Calculated properties

HfTiCP (#156); revPBE; electronic DOS in a window of about ±0.2 eV centered on the Fermi energy: 0.585 states/eV per atom; average band velocity magnitude at EF: 2.923 10⁵ m/s
pyrite-type platinum diantimonide; DFT-PBEsol; electronic DOS in a window of about ±0.4 eV centered on the Fermi energy: 0.176 states/eV per atom; VRH shear modulus G: 61.69 GPa; Young's modulus E in the Hill approximation: 158.3 GPa; stiffness matrix element C11: 235.6 GPa; stiffness matrix element C12: 64.32 GPa; stiffness matrix element C44: 49.42 GPa [lab value: C11 = 260 GPa (pyrite, single crystal, 298 K, ultrasonic pulse-echo), C12 = 68 GPa (pyrite, single crystal, 298 K, ultrasonic pulse-echo), C44 = 59 GPa (pyrite, single crystal, 298 K, ultrasonic pulse-echo)]
indium aluminum nitride InAlN₂ (#160), -0.5% biaxial strain in the (0001) plane; DFT-PBEsol; εzz (z normal to the (0001) plane): 0.260 %
potassium sodium fluoride KNa₃F₄ (#221); DFT-PBEsol; crystal density: 2.640 g/cm^3; average nearest-neighbor distance: 2.437 angstrom; a-axis lattice constant: 4.874 angstrom; mean separation ⟨d⟩ between sodium and its 6 closest neighbors: 2.437 angstrom; mean separation ⟨d⟩ between potassium and its 6 closest neighbors: 2.437 angstrom
Cs3KBr4 (Pm-3m); LAK (remark: doubtful: it includes the strain energy of another functional's geometry); enthalpy of formation: -2.11 eV per atom
AlNb₂C MAX phase (#194), at 6 GPa; DFT-PBEsol; volume: 13.9 A^3/atom
intermetallic Ti₂RuCu (#123); DFT-r2SCAN; computed E_gap: 0.00 eV
Nb2Zr2CN (P4mm); PET-MAD-S 1.6 (machine-learned potential); enthalpy of formation: -0.73 eV per atom